Calculated properties

## Hf2ZrS3Se3 in P31m, free-standing 2D crystal, thickness of 2 layers
r2SCAN+D3(BJ) results
cleaving energy: 0.35 J/m2

## Rb2CaCdF6 in Fm-3m, Al_Cd, 1-in-4 replacement
rMS-RPBEl results
remark: doubtful: it includes the strain energy of another functional's geometry
energy of substitution: -1.59 eV

## Ba2Au3AgGa4 in C222, Ca_Ba, 1-in-6 replacement
PBEsol results
energy of substitution: 0.13 eV

## ScFe2SiC in Cmcm
PBEsol results
mean atomic volume: 11.8 Å³/atom

## Ta2NiSi2 (001) surface in C2/m, 8.0 Å thick film
HSE06 results
density of electronic states g(E) within roughly 0.2 eV on either side of the Fermi level: 0.322 states/eV per atom

## AlSiCN (11-20) surface in P3m1, 7.7 Å thick film
r2SCAN results
E_vac − E_VBM: 5.28 eV

## Al3GaTi2O10 in Cm
HSE06 results
computed bandgap: 4.74 eV

## Yb4Os7Ge6 in Im-3m, V_Ge^{0}, simulation box of 34 atoms
r2SCAN results
average outward relaxation of the first-neighbor shell around the defect: -0.086 Å
greatest distance moved by any host atom: 0.158 Å

## AlB6N7 in C2, Ga substituting for B (site 3 of 3), 1 in 24
MS1 results
remark: doubtful: it includes the strain energy of another functional's geometry
energy of substitution: 3.38 eV

## Pb3ZnSSe3 in Amm2
GAM results
remark: doubtful: it relaxed to a cell whose proportions differ from the given one's by over 8%
directionally averaged hole effective mass (harmonic mean): 0.492 m₀

## Na2AcYS4 in P2/m, P_S (next to 2 Ac, 3 Na and 1 Y), 1-in-16 replacement
r2SCAN results
remark: doubtful: differences from other cells or methods may come from unequal k-meshes, smearings or other settings
max. atomic spin moment ms: 0.594 μB

## Pd2AgSe4 in I41/amd, In_Ag, 1-in-4 replacement
PBEsol results
lattice parameter a: 7.589 Å
unit cell dimension c: 10.64 Å
doped-site bond distance d_avg, averaged over the 4 nearest neighbours: 2.641 Å
volume change per atom: 1.640 %